First-principles data

In1 Ti5 (Cmmm, #65)
functional: r2SCAN
plasma frequency: 1.73 eV
root-mean-square Fermi velocity: 1.56 ×10⁵ m/s
bulk resistivity × electron mean free path: 28.5 ×10⁻¹⁶ Ω m²
lowest plasma frequency ωp: 1.51 eV
maximum plasma frequency: 2.04 eV
ρλ product along the best axis: 19.7 ×10⁻¹⁶ Ω m²

Ga1 N2 Zr4 (Cmcm, #63)
functional: r2SCAN
plasma frequency: 3.24 eV
root-mean-square Fermi velocity: 4.38 ×10⁵ m/s
bulk resistivity × electron mean free path: 21.6 ×10⁻¹⁶ Ω m²
lowest plasma frequency ωp: 2.26 eV
maximum plasma frequency: 4.59 eV
ρλ product along the best axis: 11.3 ×10⁻¹⁶ Ω m²

As1 La1 Rh1 (P6_3/mmc, #194)
functional: r2SCAN
plasma frequency: 4.31 eV
root-mean-square Fermi velocity: 3.90 ×10⁵ m/s
bulk resistivity × electron mean free path: 12.7 ×10⁻¹⁶ Ω m²
lowest plasma frequency ωp: 2.58 eV
maximum plasma frequency: 4.96 eV
ρλ product along the best axis: 10.6 ×10⁻¹⁶ Ω m²

Mo2 Nb2 Zr1 (Cmcm, #63)
functional: r2SCAN
plasma frequency: 6.07 eV
root-mean-square Fermi velocity: 4.93 ×10⁵ m/s
bulk resistivity × electron mean free path: 7.16 ×10⁻¹⁶ Ω m²
lowest plasma frequency ωp: 5.16 eV
maximum plasma frequency: 6.88 eV
ρλ product along the best axis: 5.49 ×10⁻¹⁶ Ω m²

Ag3 Ga1 In2 (Cmcm, #63)
functional: r2SCAN
plasma frequency: 7.19 eV
root-mean-square Fermi velocity: 10.8 ×10⁵ m/s
bulk resistivity × electron mean free path: 10.7 ×10⁻¹⁶ Ω m²
lowest plasma frequency ωp: 7.02 eV
maximum plasma frequency: 7.45 eV
ρλ product along the best axis: 9.51 ×10⁻¹⁶ Ω m²

C4 P1 Ti6 (Cmcm, #63)
functional: r2SCAN
plasma frequency: 2.35 eV
root-mean-square Fermi velocity: 3.44 ×10⁵ m/s
bulk resistivity × electron mean free path: 32.0 ×10⁻¹⁶ Ω m²
lowest plasma frequency ωp: 1.43 eV
maximum plasma frequency: 2.71 eV
ρλ product along the best axis: 22.8 ×10⁻¹⁶ Ω m²

TiNiPtGa (F-43m)
functional: r2SCAN
plasma frequency: 3.94 eV
root-mean-square Fermi velocity: 3.27 ×10⁵ m/s
bulk resistivity × electron mean free path: 10.8 ×10⁻¹⁶ Ω m²

V4Ni2C (Fd-3m)
functional: r2SCAN
plasma frequency: 0.78 eV
root-mean-square Fermi velocity: 1.33 ×10⁵ m/s
bulk resistivity × electron mean free path: 121 ×10⁻¹⁶ Ω m²

Au1 Ge1 P2 (I-42d, #122)
functional: r2SCAN
plasma frequency: 3.90 eV
root-mean-square Fermi velocity: 4.92 ×10⁵ m/s
bulk resistivity × electron mean free path: 18.2 ×10⁻¹⁶ Ω m²
lowest plasma frequency ωp: 3.86 eV
maximum plasma frequency: 3.98 eV
ρλ product along the best axis: 18.0 ×10⁻¹⁶ Ω m²

Al2 Cu3 Y1 (P6/mmm, #191)
functional: r2SCAN
plasma frequency: 5.35 eV
root-mean-square Fermi velocity: 6.32 ×10⁵ m/s
bulk resistivity × electron mean free path: 11.4 ×10⁻¹⁶ Ω m²
lowest plasma frequency ωp: 5.09 eV
maximum plasma frequency: 5.82 eV
ρλ product along the best axis: 10.4 ×10⁻¹⁶ Ω m²

N6 W2 Y3 (I4/mmm, #139)
functional: r2SCAN
plasma frequency: 3.63 eV
root-mean-square Fermi velocity: 5.65 ×10⁵ m/s
bulk resistivity × electron mean free path: 22.9 ×10⁻¹⁶ Ω m²
lowest plasma frequency ωp: 1.50 eV
maximum plasma frequency: 4.32 eV
ρλ product along the best axis: 16.6 ×10⁻¹⁶ Ω m²

RhPt3Sn (Cmcm)
functional: r2SCAN
plasma frequency: 3.69 eV
root-mean-square Fermi velocity: 3.28 ×10⁵ m/s
bulk resistivity × electron mean free path: 13.5 ×10⁻¹⁶ Ω m²
lowest plasma frequency ωp: 2.69 eV
maximum plasma frequency: 4.23 eV
ρλ product along the best axis: 10.4 ×10⁻¹⁶ Ω m²

Al1 C1 Ta1 Ti1 (P6_3mc, #186)
functional: r2SCAN
plasma frequency: 3.82 eV
root-mean-square Fermi velocity: 5.08 ×10⁵ m/s
bulk resistivity × electron mean free path: 17.9 ×10⁻¹⁶ Ω m²
lowest plasma frequency ωp: 3.69 eV
maximum plasma frequency: 3.89 eV
ρλ product along the best axis: 16.6 ×10⁻¹⁶ Ω m²

NdScSb (I4/mmm)
functional: r2SCAN+rVV10
plasma frequency: 1.98 eV
root-mean-square Fermi velocity: 2.11 ×10⁵ m/s
bulk resistivity × electron mean free path: 30.2 ×10⁻¹⁶ Ω m²
lowest plasma frequency ωp: 1.11 eV
maximum plasma frequency: 2.29 eV
ρλ product along the best axis: 23.3 ×10⁻¹⁶ Ω m²

YPt2Ga3 (P6/mmm)
functional: r2SCAN
plasma frequency: 5.62 eV
root-mean-square Fermi velocity: 7.99 ×10⁵ m/s
bulk resistivity × electron mean free path: 13.7 ×10⁻¹⁶ Ω m²
lowest plasma frequency ωp: 5.49 eV
maximum plasma frequency: 5.87 eV
ρλ product along the best axis: 13.5 ×10⁻¹⁶ Ω m²

In1 Pd2 Sb1 (P2_1/c, #14)
functional: r2SCAN
plasma frequency: 4.21 eV
root-mean-square Fermi velocity: 7.31 ×10⁵ m/s
bulk resistivity × electron mean free path: 21.0 ×10⁻¹⁶ Ω m²
lowest plasma frequency ωp: 3.90 eV
maximum plasma frequency: 4.43 eV
ρλ product along the best axis: 19.1 ×10⁻¹⁶ Ω m²